* adsorbate-free Cu(111), surface Cu atom (bonded to 9 Cu, and to O of the adsorbate; 0.1 Å above the adsorbate-free surface's top heavy atom; one of 3 alike) beside the adsorbed product of the step MoO2Cl2 → MoOCl2* + O*, coverage 1.14 per nm²: r²SCAN on r²SCAN+rVV10 geometries (remark: not fully relaxed in its magnetic state; the product may have lower forms) atoms-in-molecules (AIM) charge on Cu in the ground state 0.26 e, Cu Bader charge (core-hole state, incl. hole charge) 0.73 e, initial-state ΔBE(Cu 2p3/2) range across like atoms (max − min) 0.10 eV